At the r²SCAN shifted to the HSE06 gap level, AmI₃O₉ [P2₁/c] shows a refractive index extrapolated to infinite wavelength of 1.89, a high-frequency relative permittivity of 3.57, a RI at 589 nm of 1.92, a long-wavelength Δn of 0.086, a birefringence at 589 nm of 0.092 and an Abbe's number of 39.
According to DFT-r2SCAN, Ga₈FeDy₂ [P4/mmm] has a bulk modulus B of 80 GPa.
At the r²SCAN+rVV10 level, NaICl₄ [C2/c] shows an I 5p orbital occupancy per atom of 4.0, a Cl 3p orbital occupancy per atom of 5.4 and a normalized first moment of the occupied Cl 3p projected density of states about the VBM of -1.86 eV.
At the r²SCAN+rVV10 level, K₃SiSe₃ [C2/m] shows an electron density-of-states effective mass of 1.5 m_0, a CB effective density of states at 300 K of 4.6e+19 cm⁻³, a CB1–CB2 separation of 0.47 eV, a hole mass of 1.6 m_0, a density-of-states mass md* for holes of 3.5 m_0 and an effective valence band density of states (300 K) of 1.6e+20 cm⁻³.
At the DFT-r2SCAN level, Cu2NbGe [P4/mmm] shows a ρλ product along the least favorable axis of 22.2 ×10⁻¹⁶ Ω m².
At the DFT-r2SCAN level, Al₁₀Ru₂La [Cmcm] shows an average La Bader charge of 1.29 e, an average Ru Bader charge of -4.84 e and an average Al Bader charge of 0.84 e.
At the DFT-r2SCAN level, BaBAsO5 [P3121] shows a linear pressure coefficient of Eg of 35.5 meV/GPa, a computed V(dE_g/dV) of -2.94 eV, a computed V(∂Eg^dir/∂V) of -2.94 eV and a hydrostatic bulk modulus of 82.8 GPa.
At the r²SCAN+rVV10 level, C₁₆H₁₇NO₄S₂ [P1̄] shows an average C Bader charge of 0.29 e, an average H Bader charge of 0.07 e, an average O Bader charge of -1.17 e, an average N Bader charge of -1.24 e and an average S Bader charge of 0.06 e.
According to DFT-r2SCAN, CaLa3Pt8 [R3m] has a ΔHf of -1.14 eV/atom.
According to DFT-r2SCAN, Rh₅HfSc₂Si₂ [P4/mbm] has a Vzz(Sc) of 1.21 ×10²¹ V/m², an EFG asymmetry (Sc) of 0.98, an abs(CQ) for Sc of 6.41 MHz, a highest Sc NQR frequency of 1.23 MHz, a Vzz(Hf) of -6.05 ×10²¹ V/m² and an EFG asymmetry (Hf) of 0.00.
At the DFT-r2SCAN level, EuCrTeO6 [P-31c] shows a Vzz(Cr) of 0.40 ×10²¹ V/m², an EFG asymmetry (Cr) of 0.04, an abs(CQ) for Cr of 1.43 MHz, a highest Cr NQR frequency of 0.717 MHz, a Vzz(Te) of 3.02 ×10²¹ V/m² and an EFG asymmetry (Te) of 0.04.
According to DFT-r2SCAN, Mo₃La₂O₁₂ [C2/c] has a C11 of 133 GPa, a C12 of 38.9 GPa, a C13 of 42.9 GPa, a C22 of 72.5 GPa, a C23 of 35.8 GPa and a C33 of 114 GPa.
At the DFT-r2SCAN level, AlAuNi₂ [P4/mmm] shows a Ni–Al nearest-neighbor distance of 2.44 Å and a Ni–Au nearest-neighbor distance of 2.68 Å.
According to DFT-r2SCAN, V2Co21B6 [Fm-3m] has a computed band gap of 0.00 eV.
At the r²SCAN+U level, RhNi₂Ag₂O₆ [C2/m] shows a magnetization of 0.084 T and a spin polarization ratio at the Fermi level of 100 %.
According to DFT-r2SCAN, Ni₂Mg₂Y₃ [Cmmm] has an Y 4d orbital occupancy per atom of 2.3, a centre of gravity of the occupied Y 4d states with respect to the Fermi energy of -1.56 eV, a Ni 3d orbital occupancy per atom of 8.9 and a centre of gravity of the occupied Ni 3d states with respect to the Fermi energy of -1.86 eV.